Computed values

bare ruthenium (0001) substrate, band of the symmetric C-H stretch of CH3 bonded to three Ru (one mode per cell) at the reacting site after the step NMe2* → NMe* + CH3* (earlier: NMe2 is adsorbed alone), 1.0 nm² cell
functional: rev-vdW-DF2
remark: the product may have lower forms
mean bond length ⟨r⟩ of the stretching bonds: 1.126 Å

ZrSiO4 (I41/amd), La on Zr's site next to interstitial H, charge +1, spin 1/2, about C1 symmetry, nucleus: La with 8 O at 2.29 to 2.58 Å, part of the defect, 2.58 Å from the atom with the most spin
functional: PBEsol on HSE06 geometries
remark: this charge is never the stable one
N↑ − N↓ in the atom's Voronoi cell: 0.009 electrons